First-principles data

We ran RPBE ΔSCF on r2SCAN+rVV10 geometries on a Ta atom (bonded to 5 Cl, and to 3 Co of the surface) of intact adsorbed TaCl5 on bare (0001)-oriented cobalt surface (coverage 1.19 × 10¹⁴ cm⁻²) (remark: not checked against measurements; about the mean of a spin-split line; less sure for a transition metal in a compound) and found that its shift in Ta 4f7/2 core ionisation energy (binding energy plus adsorbate-free surface work function) relative to tantalum attached to 5 Cl in TaCl₅ gas is -4.61 eV.
We ran PBEsol ΔSCF on r2SCAN+rVV10 geometries on a Ta atom (in Cl4Ta; bonded to 4 Cl, and to 2 O of the surface) of the adsorbed product of the step O-H* + TaCl5 → O-TaCl4* + HCl on amorphous HfO2 with 6.7 OH per nm² (coverage 0.84 per nm²) (remark: not checked against measurements; one small patch, and a learned potential made the glass; the product may have lower forms; less sure for a transition metal in a compound) and found that its EB(Ta 4f7/2) − EB(Ta 4f7/2 of Ta bonded to 5 Cl in gas-phase TaCl₅) is -2.69 eV.
When a surface Ta atom (bonded to 6 O; 3.8 Å below the adsorbate-free surface's top heavy atom) beside intact adsorbed HfCl4 on amorphous Ta2O5 with 4.7 OH per nm² (coverage 0.79 per nm²) is calculated with HSE06 ΔSCF on r2SCAN+rVV10 geometries (remark: its lab check passed, but had no case like this; one small patch, and a learned potential made the glass; the surface is metastable, as it has a lower form; less sure for a transition metal in a compound), the Ta 4f7/2 core-level shift with respect to the substrate line is -0.14 eV.
When a surface Ta atom (bonded to 4 N, and to O of the adsorbate; 0.1 Å below the adsorbate-free surface's top heavy atom) beside adsorbed atomic O on bare cubic TaN(100), distorted (coverage 0.65 per nm²) is calculated with PBEsol ΔSCF on r2SCAN+rVV10 geometries (remark: its lab check passed, but had no case like this; the thin slab distorts; the surface is metastable, as it has a lower form; a lower magnetic state wasn't used; the slab is probably too thin, so it may be 0.4 eV off; a bond of the surface opens), the Ta 4f7/2 core-level shift with respect to the substrate line is -0.03 eV.